First-principles data

When Nb_In (site 1 of 2) in super-Cmcm InSb (substituted fraction x = 1/12) is calculated with PBEsol (remark: doubtful: a missing or small moment may come from starting with too little spin, or none), the density of states within about 0.4 eV of the Fermi level is 0.473 states/eV per atom.
We ran r2SCAN+rVV10 on an atomically thin sheet of monoclinic SiSTe (P2_1/c) (number of layers: 1) and found that its electron affinity is 3.44 eV.
Experimentally, bulk HfO2 (phase not stated) has a band gap of 5.93 eV. When a (101) slab of tetragonal HfO2 (slab thickness = 14.6 Å) is calculated with HSE06, the theoretical band gap is 5.90 eV.
When Cd substituting for Ga in Y4PdAg2Ga (R-3m) (1 in 4) is calculated with r2SCAN, the density of states within about 0.4 eV of the Fermi level is 0.618 states/eV per atom.
We ran PBEsol on a (100) slab of tetragonal Cs2AsF5 (I4mm) (slab thickness = 13.2 Å) and found that its surface energy is 0.16 J/m2.
When the (110) surface of Ni3Cu (P4/mmm) (8.7 Å film) is calculated with HSE06 (remark: doubtful: it includes the strain energy of another functional's geometry), the surface energy is 0.80 J/m2.
When CoSeBr (C2/m) is calculated with rVV10 (remark: without LO-TO splitting), the top optical phonon is 278 cm-1.
When the (001) surface of Ta2Nb2Mn (I4/mmm) (8.1 Å film) is calculated with r2SCAN, the work function is 4.10 eV.